cubic Ag in Fm-3m, freestanding 1.19 nm (111) film, 5 atomic layers, 300 K, current along [10-1] / r2SCAN meta-GGA (remark: not checked against measurements) / ballistic conductance per unit width for a Fermi level shift of -0.2 eV: 13.8 G₀/nm / ballistic conductance per unit width for a Fermi level shift of -0.1 eV: 14.0 G₀/nm / ballistic conductance per unit width for a Fermi level shift of +0.1 eV: 14.2 G₀/nm / ballistic conductance per unit width for a Fermi level shift of +0.2 eV: 14.2 G₀/nm
cadmium-doped HfO2, monoclinic P21/c polymorph, 3.12% cation-site substitution, 1.56% of O sites vacant as compensation, stress-free, one quasi-random Hf31CdO63 cell / HSE06 on r²SCAN+rVV10 geometries (remark: not checked against measurements) / energy of the highest filled state with respect to the polar Pca2_1 phase's, with the anions as the alignment reference: -0.08 eV / conduction band minimum relative to that of the polar Pca21 phase (aligned at the anions): 0.36 eV
amorphous indium gallium zinc oxide with an atomic ratio of In:Ga:Zn = 1:3:2, O atom (bonded to 2 In and 1 Ga; 3.94 Å from the defect) at an O vacancy (charge +2; the missing O was bonded to 1 In and 2 Ga; nearest metals Ga at 2.2 Å, In at 2.6 Å, Ga at 3.0 Å, Zn at 3.4 Å and In at 3.5 Å) / HSE06 on r²SCAN geometries (remark: such values missed their lab check; a learned potential made the glass; includes a lasting rearrangement of the glass) / ¹⁷O quadrupolar coupling constant C_Q: 5.86 MHz
first intermediate in the aqueous cleavage of the Si-N bond of Si(NH2)3-NH2 (a cluster model of silicon nitride) by H3PO4 with H3O⁺, 3 further explicit waters, etchant at 1 mol/L, its parts already together, associative path; at this point: adduct / ωB97M-V/SMD//B3LYP-D4 / Wiberg bond index of the Si–N bond to the leaving group: 0.48 / IAO atomic charge at the Si centre: 1.74 e / leaving N atom charge (IAO): -0.78 e / Wiberg bond order of the new Si–O bond: 0.46
CrB-type YSi in Cmcm / HSE06 hybrid DFT (remark: not checked against measurements) / areal ballistic conductance for transport normal to the (001) plane: 0.695 ×10¹⁵ S/m² / areal ballistic conductance for transport normal to the (100) plane: 0.194 ×10¹⁵ S/m² / areal ballistic conductance for transport normal to the (010) plane: 0.280 ×10¹⁵ S/m² / areal ballistic conductance for transport normal to the (110) plane: 0.212 ×10¹⁵ S/m² / areal ballistic conductance for transport normal to the (101) plane: 0.536 ×10¹⁵ S/m² / areal ballistic conductance for transport normal to the (011) plane: 0.658 ×10¹⁵ S/m²
diamond cubic Si in Fd-3m, Pd on a lattice site (Pd_Si), charge -1, spin 1/2, about C1 symmetry, nucleus: Si with 3 Si at 2.34 to 2.37 Å and 1 Pd at 2.35 Å, 2.35 Å from the atom with the most spin / DD-PBE0 on HSE06 geometries (remark: not the lowest state that a search found; the ground state is unsure) / spin-up minus spin-down electron count in the atom's Voronoi cell: 0.167 electrons
the reaction CHCO* → CCO* + H* on Cu(111) / optB88-vdW//rev-vdW-DF2 (remark: the same calculation in rev-vdW-DF2 missed its lab check) / ETS − EIS, with the adsorbed reactant as initial state: 0.99 eV
delta-ZnCl2 (100), reaction Zn* + 2 Cl* + 2 PMe3(g) → Zn vacancy + ZnCl2(PMe3)2(g) at a top Zn atom (originally bonded to 4 Cl), 1.82 nm² cell / HSE06-D3(BJ)//r²SCAN+rVV10 (remark: not checked against measurements) / overall reaction energy, normalised to the number of atoms removed: 0.43 eV